At the GGA-PBE level, LuCoGa5 (P4/mmm, tetragonal) (-1% axial strain in the [001] direction) shows a volume of 16.9 Å³/atom. According to PET-OMat-S (machine-learned potential), PbSi4C5 (R3m, rhombohedral) (-3.6% biaxial strain in (0001), no Poisson relaxation) has an energy relative to the unstrained cell of 45.70 meV/atom and a mean in-plane stress, positive in tension of -18.68 GPa. According to GGA-PBEsol, zinc-blende CdSe (F-43m) has a bulk modulus of 52 GPa. Experiment gives CdSe (P63mc) a bulk modulus of 53 GPa. At the GGA-PBEsol level, CsCl-type FeTi (remark: without LO-TO splitting) shows a top optical phonon of 252 cm-1.